DFT results

Crystal	Symmetry	System	Theory	Remark	Result
Ti3SiO8	P2/m	-1.2% biaxial strain in the (001) plane	rigid-ion Morse (force field)	-	E_strain 4.040 meV/atom; direction-averaged in-plane stress σip (positive for tension) -5.492 GPa
ordered SbAsSe1.5Te1.5	Pm, no. 6	+2.4% strain applied along the [100] axis	PBE+D3(BJ)	-	E_strain 1.476 meV/atom; uniaxial normal stress (compression negative) 0.703 GPa
ordered Si0.5Ge0.25Sn0.25	P-4m2, no. 115	-1.6% strain applied along the [110] axis	PET-OMAD-S (machine-learned potential)	-	E_strain 1.242 meV/atom; uniaxial normal stress (compression negative) -1.020 GPa
Tl3AsSe2S	Cm, no. 8	+2.25% equibiaxial strain in (001)	rSCAN	-	E_strain 1.414 meV/atom; direction-averaged in-plane stress σip (positive for tension) 0.393 GPa
Bi2O3	Fd-3m, no. 227	+0.5% equibiaxial strain in (111)	PET-OMAD-S+D3(BJ) (machine-learned potential)	-	E_strain 0.230 meV/atom; direction-averaged in-plane stress σip (positive for tension) 0.427 GPa
In2SbAs	P-4m2	+2% biaxial strain in the (001) plane	PBE	-	E_strain 4.281 meV/atom; direction-averaged in-plane stress σip (positive for tension) 1.063 GPa
Zn6WTeN8	Pm, no. 6	-2.4% strain applied along the [001] axis	SevenNet-l3i5 (machine-learned potential)	-	E_strain 3.429 meV/atom; uniaxial normal stress (compression negative) -3.519 GPa
ZnGeN2	R3m	+1.5% shear strain between [11-20] and [1-100]	revPBE+D3(BJ)	-	E_strain 0.586 meV/atom; shear component of the stress tensor 1.149 GPa
2H-CuInO2	P63/mmc, no. 194	-0.8% equibiaxial strain in (11-20)	PBE	-	E_strain 1.524 meV/atom; direction-averaged in-plane stress σip (positive for tension) -1.996 GPa
Ag3Cu3Sn2	Pmm2, no. 25	-1.5% equibiaxial strain in (100)	r2SCAN	doubtful	E_strain 2.834 meV/atom
cubic SrNbO3	-	(001) plane strained biaxially by +1%, remaining dimensions unchanged	PET-MAD-S 1.6 (machine-learned potential)	-	E_strain 3.561 meV/atom; direction-averaged in-plane stress σip (positive for tension) 4.225 GPa
ordered KNaSi0.25Ge0.75As2	C2, no. 5	-3.6% equibiaxial strain in (001)	PBE	-	E_strain 8.549 meV/atom; direction-averaged in-plane stress σip (positive for tension) -1.337 GPa